Relaxed structures from a DFT study of these cases:
- dicarbonyl(cyclopentadienyl)(ethyl)ruthenium adsorbed on a full inhibitor layer of butanethiol (bound by BuSH → C4H9S* + ½ H2; 5.6 per nm²) on bare TiN(100)
- the reaction [C4H9S]* + RuCpEt(CO)2 → [C4H9S]Ru(C5H5)Et(CO)* + CO (RuCpEt(CO)2 = dicarbonyl(cyclopentadienyl)(ethyl)ruthenium) at a full inhibitor layer of butanethiol (bound by BuSH → C4H9S* + ½ H2; 5.6 per nm²) on bare TiN(100)
- the reaction RuCpEt(CO)2 → Ru(C5H5)Et(CO)* + CO* (RuCpEt(CO)2 = dicarbonyl(cyclopentadienyl)(ethyl)ruthenium) at a full inhibitor layer of butanethiol (bound by BuSH → C4H9S* + ½ H2; 5.6 per nm²) on bare TiN(100)
- the reaction RuCpEt(CO)2 → Ru(C5H5)(CO)2* + Et* (RuCpEt(CO)2 = dicarbonyl(cyclopentadienyl)(ethyl)ruthenium) at a full inhibitor layer of butanethiol (bound by BuSH → C4H9S* + ½ H2; 5.6 per nm²) on bare TiN(100)
- dicarbonyl(cyclopentadienyl)(ethyl)ruthenium adsorbed on a full inhibitor layer of butanethiol (bound by BuSH → C4H9S* + ½ H2; 5.6 per nm²), less one molecule per cell, on bare TiN(100)
- the reaction RuCpEt(CO)2 → Ru(C5H5)Et(CO)* + CO* (RuCpEt(CO)2 = dicarbonyl(cyclopentadienyl)(ethyl)ruthenium) at a full inhibitor layer of butanethiol (bound by BuSH → C4H9S* + ½ H2; 5.6 per nm²), less one molecule per cell, on bare TiN(100)
- the reaction [C4H9S]* + RuCpEt(CO)2 → [C4H9S]Ru(C5H5)Et(CO)* + CO (RuCpEt(CO)2 = dicarbonyl(cyclopentadienyl)(ethyl)ruthenium) at a full inhibitor layer of butanethiol (bound by BuSH → C4H9S* + ½ H2; 5.6 per nm²), less one molecule per cell, on bare TiN(100)
- the reaction RuCpEt(CO)2 → Ru(C5H5)(CO)2* + Et* (RuCpEt(CO)2 = dicarbonyl(cyclopentadienyl)(ethyl)ruthenium) at a full inhibitor layer of butanethiol (bound by BuSH → C4H9S* + ½ H2; 5.6 per nm²), less one molecule per cell, on bare TiN(100)

They can include metastable forms and reference structures, such as a clean host or a free molecule. Learned potentials proposed many of the starting structures, and made any amorphous part.

A slab (C44H91N80ORuS9Ti80), relaxed in r2SCAN+rVV10 with the first 80 atoms held:
306
Lattice="13.3585 0 0 0 13.3585 0 0 0 32.5" pbc="T T F"
N 0 0 6
N 6.679 0 6
Ti 4.676 0.668 6
Ti 11.355 0.668 6
N 2.672 1.336 6
N 9.351 1.336 6
Ti 0.668 2.004 6
Ti 7.347 2.004 6
N 5.343 2.672 6
N 12.023 2.672 6
Ti 3.34 3.34 6
Ti 10.019 3.34 6
N 1.336 4.008 6
N 8.015 4.008 6
Ti 6.011 4.676 6
Ti 12.691 4.676 6
N 4.008 5.343 6
N 10.687 5.343 6
Ti 2.004 6.011 6
Ti 8.683 6.011 6
N 0 6.679 6
N 6.679 6.679 6
Ti 4.676 7.347 6
Ti 11.355 7.347 6
N 2.672 8.015 6
N 9.351 8.015 6
Ti 0.668 8.683 6
Ti 7.347 8.683 6
N 5.343 9.351 6
N 12.023 9.351 6
Ti 3.34 10.019 6
Ti 10.019 10.019 6
N 1.336 10.687 6
N 8.015 10.687 6
Ti 6.011 11.355 6
Ti 12.691 11.355 6
N 4.008 12.023 6
N 10.687 12.023 6
Ti 2.004 12.691 6
Ti 8.683 12.691 6
Ti 0 0 8.112
Ti 6.679 0 8.112
N 4.676 0.668 8.112
N 11.355 0.668 8.112
Ti 2.672 1.336 8.112
Ti 9.351 1.336 8.112
N 0.668 2.004 8.112
N 7.347 2.004 8.112
Ti 5.343 2.672 8.112
Ti 12.023 2.672 8.112
N 3.34 3.34 8.112
N 10.019 3.34 8.112
Ti 1.336 4.008 8.112
Ti 8.015 4.008 8.112
N 6.011 4.676 8.112
N 12.691 4.676 8.112
Ti 4.008 5.343 8.112
Ti 10.687 5.343 8.112
N 2.004 6.011 8.112
N 8.683 6.011 8.112
Ti 0 6.679 8.112
Ti 6.679 6.679 8.112
N 4.676 7.347 8.112
N 11.355 7.347 8.112
Ti 2.672 8.015 8.112
Ti 9.351 8.015 8.112
N 0.668 8.683 8.112
N 7.347 8.683 8.112
Ti 5.343 9.351 8.112
Ti 12.023 9.351 8.112
N 3.34 10.019 8.112
N 10.019 10.019 8.112
Ti 1.336 10.687 8.112
Ti 8.015 10.687 8.112
N 6.011 11.355 8.112
N 12.691 11.355 8.112
Ti 4.008 12.023 8.112
Ti 10.687 12.023 8.112
N 2.004 12.691 8.112
N 8.683 12.691 8.112
Ti 4.696 0.661 10.206
Ti 11.369 0.675 10.231
N 2.679 1.339 10.225
Ti 0.654 2.006 10.196
Ti 3.348 3.363 10.246
Ti 6.011 4.655 10.246
Ti 12.681 4.688 10.234
Ti 1.982 6.001 10.238
Ti 8.691 6.003 10.241
Ti 4.666 7.345 10.22
Ti 11.332 7.353 10.228
Ti 0.672 8.69 10.218
Ti 7.337 8.686 10.221
Ti 3.324 10.005 10.222
Ti 10.031 10.028 10.229
Ti 12.676 11.349 10.228
Ti 6.027 11.357 10.216
N 4.017 12.007 10.248
Ti 2.011 12.672 10.192
Ti 8.675 12.693 10.242
N 6.685 0.012 10.267
N 9.363 1.333 10.29
Ti 7.373 2.021 10.254
N 5.349 2.667 10.274
N 12.022 2.681 10.274
Ti 10.018 3.339 10.269
N 1.33 4.006 10.271
N 8.019 4.011 10.285
N 4 5.348 10.277
N 10.682 5.343 10.258
N 6.676 6.672 10.252
N 13.345 6.69 10.27
N 2.667 8.001 10.264
N 9.339 8.022 10.267
N 12.022 9.347 10.268
N 5.334 9.357 10.257
N 1.327 10.688 10.261
N 8.023 10.682 10.265
N 10.683 12.034 10.27
N 0.006 13.346 10.259
N 4.61 0.617 12.223
Ti 2.691 1.337 12.209
N 0.704 1.947 12.196
N 4.721 7.385 12.242
N 0.717 8.711 12.24
N 2.075 12.704 12.197
N 11.443 0.693 12.278
N 7.414 2.019 12.312
N 12.677 4.729 12.285
Ti 10.68 5.346 12.346
N 1.918 5.981 12.298
N 8.683 6.038 12.349
Ti 6.677 6.673 12.263
N 11.291 7.351 12.279
N 7.268 8.663 12.257
N 3.268 9.983 12.281
N 10.077 10.053 12.281
N 12.638 11.332 12.305
N 6.068 11.382 12.252
Ti 4.021 11.983 12.339
N 8.613 12.654 12.282
Ti 6.657 0.025 12.366
Ti 9.391 1.32 12.401
Ti 5.358 2.663 12.377
Ti 12.072 2.683 12.373
N 3.337 3.334 12.424
N 10.041 3.327 12.42
Ti 1.308 4.001 12.379
Ti 8.001 4.019 12.428
N 5.979 4.671 12.362
Ti 3.982 5.344 12.382
Ti 13.331 6.718 12.359
Ti 2.687 7.987 12.364
Ti 9.331 8.035 12.374
Ti 12.032 9.342 12.39
Ti 5.324 9.384 12.359
Ti 1.328 10.715 12.367
Ti 8.03 10.66 12.36
Ti 10.691 12.048 12.38
Ti 0.029 13.331 12.369
S 10.202 0.018 14.525
S 5.935 1.401 14.508
S 0.303 2.85 14.51
O 10.943 5.38 14.466
S 3.613 6.759 14.488
S 8.835 9.32 14.516
S 4.885 10.795 14.498
S 1.053 12.278 14.469
S 13.022 8.293 14.557
H 3.527 1.487 14.723
H 6.521 8.763 14.895
S 7.576 4.812 15
H 4.168 13.216 15.032
H 5.214 4.438 15.105
H 1.393 6.08 15.115
H 2.655 10.08 15.115
H 8.467 11.793 15.085
C 4.319 0.92 15.231
C 10.332 5.001 15.419
H 12.308 11.581 15.425
C 7.444 8.626 15.467
C 2.359 6.102 15.629
H 7.615 7.556 15.565
H 10.904 7.888 15.645
C 3.624 10.119 15.624
C 8.888 12.668 15.582
H 8.087 0.039 15.671
C 6.017 4.357 15.844
H 3.916 9.09 15.838
C 13.318 11.748 15.811
H 2.638 5.072 15.863
C 11.945 7.856 15.972
H 8.084 1.804 16.137
H 6.095 3.31 16.134
H 0.017 4.661 16.129
H 0.348 10.783 16.14
C 13.342 3.571 16.156
H 12.176 6.825 16.252
H 10.754 1.894 16.352
H 12.33 3.286 16.437
H 1.902 7.948 16.598
H 7.098 10.382 16.616
H 12.724 0.27 16.676
C 4.221 1.186 16.727
Ru 9.248 4.378 16.676
H 5.46 6.24 16.705
H 3.114 11.924 16.672
C 7.333 9.332 16.812
H 1.172 1.935 16.862
H 4.149 2.261 16.911
C 8.644 2.258 16.936
C 2.294 6.967 16.881
H 11.837 9.796 16.877
C 3.545 10.944 16.901
H 9.846 11.262 16.892
C 9.455 12.286 16.95
C 10.053 2.331 17.048
H 1.974 3.475 16.972
C 5.764 5.247 17.047
H 8.017 6.691 17.044
C 13.31 12.746 16.963
H 3.269 0.758 17.069
C 1.007 2.984 17.125
H 9.725 6.984 17.113
H 0.974 13.099 17.144
H 6.295 1.101 17.249
H 3.313 7.133 17.249
H 5.311 8.73 17.246
C 12.181 8.797 17.151
H 5.514 12.91 17.22
H 10.305 12.933 17.182
H 13.258 8.876 17.334
H 8.31 9.313 17.311
H 4.561 11.123 17.266
C 5.37 0.592 17.526
C 8.94 6.337 17.488
H 3.751 4.661 17.583
H 6.703 5.368 17.588
H 1.733 10.056 17.643
H 0.421 6.24 17.657
C 6.283 8.746 17.75
H 7.517 11.9 17.825
C 4.745 4.698 18.037
C 1.454 6.367 18
H 6.529 7.705 17.967
C 2.744 10.271 18.006
H 11.788 11.682 18.036
C 8.075 2.949 18.06
C 8.449 12.403 18.091
H 8.197 0.1 18.225
C 10.36 3.109 18.214
H 1.826 5.365 18.224
H 3.194 9.301 18.235
C 12.765 12.12 18.24
H 7.026 3.053 18.283
H 4.994 3.661 18.286
H 10.4 8.384 18.259
C 11.477 8.344 18.427
H 0.053 11.285 18.524
C 0.614 3.052 18.597
H 11.34 3.361 18.584
H 11.711 7.288 18.608
H 13.132 2.374 18.763
C 9.136 3.448 18.838
H 0.261 4.055 18.857
H 5.931 10.56 18.905
C 5.168 0.674 19.031
C 8.831 6.493 18.998
H 4.542 6.58 19.096
H 1.113 8.211 19.083
C 6.178 9.507 19.065
H 2.249 12.095 19.073
H 11.923 0.525 19.178
H 2.136 1.654 19.248
H 4.271 0.134 19.339
C 4.714 5.524 19.316
C 1.466 7.199 19.274
H 8.668 7.546 19.267
H 9.223 10.772 19.291
C 2.671 11.107 19.275
H 5.052 1.709 19.363
H 2.609 3.34 19.399
H 7.986 5.936 19.412
C 8.985 11.835 19.395
C 12.646 13.093 19.402
C 1.767 2.651 19.506
H 9.732 6.169 19.525
H 0.247 0.209 19.622
H 6.019 0.248 19.568
H 7.124 9.474 19.61
H 11.426 10.184 19.584
H 9.037 4.031 19.738
H 2.474 7.276 19.688
H 5.408 9.08 19.712
C 11.793 9.162 19.673
H 3.665 11.251 19.703
H 9.899 12.351 19.701
H 5.671 5.456 19.84
H 12.865 9.215 19.873
H 3.932 5.192 20.002
H 0.822 6.761 20.041
H 2.047 10.629 20.035
H 8.259 11.933 20.205
H 12.313 12.585 20.31
H 11.315 8.718 20.549
H 1.473 2.638 20.557
